Compound & Symmetry & System & Method & Remark & Fraction of the mode's kinetic energy localized on the defect's B atom & Fraction of the mode's kinetic energy on one N atom 1.46 Å from the defect B atom & Tilt of the defect B atom's oscillation direction away from the c-axis [°] \\
\hline
wurtzite GaN & P63mc & B on Ga's site next to Ca on Ga's site, charge -1, Cs symmetry, local vibrational mode: the highest of 8 found about its light atoms, mainly a stretch of N-B & r2SCAN & the structure may be metastable in r2SCAN & 0.61 & 0.35 & 8 \\